Computed values

At the r2SCAN-D4//ωB97X-D3(BJ) level, the ligand redistribution SiH3N(CH3)2(g) + AlCl3(g) → SiH2ClN(CH3)2(g) + AlHCl2(g) (remark: not checked against measurements) shows a ΔH of reaction at 298 K of 33.8 kJ/mol.
At the optB88-vdW//PBE0-D3(BJ) level, the gas-phase reaction AlH2(iPr-amd) → AlH2(CH3) + CH3CH(CH3)NC(CH3)NCHCH3 (iPr-amd: N,N'-diisopropylacetamidinate) (remark: the same calculation in ωB97M-V missed its lab check) shows a molar reaction enthalpy at 298 K of 259.7 kJ/mol.
According to r2SCAN-D4//ωB97X-D3(BJ), the gas-phase ligand exchange Ta((CH3)3CN)(N(CH3)2)3 + AlH3 → TaH((CH3)3CN)(N(CH3)2)2 + AlH2(N(CH3)2) (remark: not checked against measurements) has a ΔH of reaction at 298 K of -9.3 kJ/mol.
At the r2SCAN-D4//ωB97X-D3(BJ) level, the gas-phase addition of Si2H6 to MoO2Br2 to form Mo(SiH3O)2Br2 (remark: not checked against measurements) shows a ΔH of reaction at 298 K of -126.0 kJ/mol.
According to ωB97M-V//ωB97X-D3(BJ), gas-phase SiH4 activation by Mo(CO)5 through oxidative addition to yield MoH(SiH3)(CO)5 (remark: this method missed its lab check on transition metals' reaction enthalpies; a species has a lower, rearranged form) has a ΔH of reaction at 298 K of -30.6 kJ/mol, a reaction free energy ΔG at 100 °C and 1 bar of 17.9 kJ/mol, a reaction free energy ΔG at 200 °C and 1 bar of 31.0 kJ/mol, a reaction free energy ΔG at 300 °C and 1 bar of 44.0 kJ/mol and a reaction free energy ΔG at 400 °C and 1 bar of 56.7 kJ/mol.
According to r2SCAN+rVV10//PBE0-D3(BJ), the gas-phase reaction SiF2(CH3)2 → SiF2CH2 + CH4 (remark: not checked against measurements) has a molar reaction enthalpy at 298 K of 286.1 kJ/mol.
At the PBE0-D3(BJ) level, the gas-phase reaction Ru(dmap)3 + H2O → Ru(OH)(dmap)2 + Hdmap (dmap: 1-dimethylamino-2-propoxo) (remark: not checked against measurements) shows an enthalpy change of the reaction at 298 K of 23.8 kJ/mol and an entropy of reaction at 298 K and 1 bar of 82 J/(mol K).
According to PBE0-D3(BJ)//ωB97X-D3(BJ), vapor-phase SiF2 insertion into a bond of InCl3 producing In(SiClF2)Cl2 has a ΔH of reaction at 298 K of -170.2 kJ/mol.
At the ωB97M-V//PBE0-D3(BJ) level, the gas-phase reaction ZrCl4 + NH3 → ZrCl3(NH2) + HCl (remark: not checked against measurements) shows an enthalpy change of the reaction at 298 K of 75.2 kJ/mol, a reaction free energy at 298 K and 1 bar of 66 kJ/mol, a reaction free energy at 500 K and 1 bar of 59 kJ/mol and a reaction free energy at 700 K and 1 bar of 52 kJ/mol.
According to CCSD(T)//PBE0-D3(BJ), the gas-phase reaction NbF5 → NbF4 + F (remark: not checked against measurements) has a molar reaction enthalpy at 298 K of 511.7 kJ/mol.
At the optB88-vdW//PBE0-D3(BJ) level, the gas-phase reaction PhMe → cyclo[C(CH2)CHCHCHCHCH] + H shows a molar reaction enthalpy at 298 K of 363.0 kJ/mol.
At the r2SCAN-D4//PBE0-D3(BJ) level, the gas-phase reaction CH3CH(CH3)NC(CH3)NC(CH3)CH3 → CH3C(CH3)NC(CH3)NH + CH3CHCH2 (remark: not checked against measurements) shows a molar reaction enthalpy at 298 K of 84.3 kJ/mol.
At the r2SCAN-D4//ωB97X-D3(BJ) level, the gas-phase abstraction reaction of WOF4 with CH3 to give WOF3 and CH3F (remark: the same calculation in ωB97M-V missed its lab check on transition metals' reaction enthalpies; strong spin-orbit coupling is left out) shows a ΔH of reaction at 298 K of 110.8 kJ/mol.
At the ωB97M-V//PBE0-D3(BJ) level, the gas-phase reaction CH3 → CH2 + H shows a molar reaction enthalpy at 298 K of 462.4 kJ/mol.
According to PW6B95-D3(BJ)//ωB97X-D3(BJ), the gas-phase ligand exchange Pt(acac)2 + Si2H6 → PtH(acac) + CH3C(O)CHC(CH3)OSiH2SiH3 (acac: acetylacetonate) (remark: not checked against measurements) has a ΔH of reaction at 298 K of 126.1 kJ/mol.
At the PBE0-D3(BJ)//ωB97X-D3(BJ) level, the gas-phase oxidative addition Ir(EtCp) + NH3 → IrH(EtCp)(NH2) (remark: the same calculation in ωB97M-V missed its lab check on transition metals' reaction enthalpies; strong spin-orbit coupling is left out) shows a ΔH of reaction at 298 K of -298.0 kJ/mol.
At the PBE0-D3(BJ) level, the gas-phase reaction TaBr5 + SiH4 → TaHBr4 + SiH3Br (remark: not checked against measurements) shows an enthalpy change of the reaction at 298 K of 32.1 kJ/mol and an entropy of reaction at 298 K and 1 bar of 29 J/(mol K).
At the rev-vdW-DF2//PBE0-D3(BJ) level, the gas-phase reaction Mo((CH3)3CN)2(N(CH3)2)2 → Mo(CH3C(CH3)N)((CH3)3CN)(N(CH3)2)2 + CH3 (remark: not checked against measurements) shows a molar reaction enthalpy at 298 K of 262.3 kJ/mol.
At the r2SCAN-D4//ωB97X-D3(BJ) level, TaF5 + SiH3N(CH3)2 → Ta(N(CH3)2)F4 + SiH3F (ligand exchange, gas phase) (remark: not checked against measurements) shows a ΔH of reaction at 298 K of -25.8 kJ/mol.
At the ωB97M-V//PBE0-D3(BJ) level, the gas-phase reaction NbF5 + H2O → NbF4(OH) + HF (remark: not checked against measurements) shows an enthalpy change of the reaction at 298 K of 26.2 kJ/mol, a reaction free energy at 298 K and 1 bar of 24 kJ/mol, a reaction free energy at 500 K and 1 bar of 22 kJ/mol and a reaction free energy at 700 K and 1 bar of 19 kJ/mol.
At the CCSD(T)//ωB97X-D3(BJ) level, the gas-phase abstraction reaction of In(CH3)3 with OH to give In(CH2)(CH3)2 and H2O shows a ΔH of reaction at 298 K of -77.3 kJ/mol.
At the PW6B95-D3(BJ)//ωB97X-D3(BJ) level, the gas-phase reaction WF6 + Si(OCH3)(OSiH3)3 → W(CH3O)F5 + SiF(OSiH3)3 (second reactant: a molecular model of a methoxy group; surface modeled: silica) (remark: not checked against measurements) shows a ΔH of reaction at 298 K of -59.4 kJ/mol.
According to PBE0-D3(BJ)//ωB97X-D3(BJ), the gas-phase reaction HN(CH3)2 + Si(CH3)(OSiH3)3 → CH4 + Si(OSiH3)3(N(CH3)2) (second reactant: a molecular model of a methyl; surface modeled: a low-k organosilicate) (remark: not checked against measurements) has a ΔH of reaction at 298 K of -63.1 kJ/mol.
At the PW6B95-D3(BJ)//ωB97X-D3(BJ) level, the gas-phase reaction Ru(C2H5)Cp(CO) + Si(OH)(OSiH3)3 → RuH(OSi(OSiH3)3)(C2H5)Cp(CO) (second reactant: a molecular model of a lone silanol; surface modeled: silica) (remark: not checked against measurements; a species has a lower, rearranged form) shows a ΔH of reaction at 298 K of 21.1 kJ/mol.